First-principles data

Formula; System; Method; Remark; Lowest-energy charge state over the entire In0.5Ga0.5As bandgap [e]
Si on Ga's site with added H near the interface of Al2O3 on cation-terminated In0.5Ga0.5As(001); 3.7 Å beneath interface 1 in In0.5Ga0.5As, upper cation-terminated (001) In0.5Ga0.5As–Al2O3 interface; DFT-r2SCAN; "one site in one model; shallow levels aren't counted; the passivant doesn't stay bonded at the defect; includes a wider rearrangement of the stack"; 2
vacant In site close to the coherent, pseudomorphic In0.5Ga0.5As/InP(001) interface; 3.7 Å into the InP from interface 1, site bonded to 4 P; DFT-HSE06; "one site in one model; shallow levels aren't counted; the defect moves or rebonds away from this site"; 1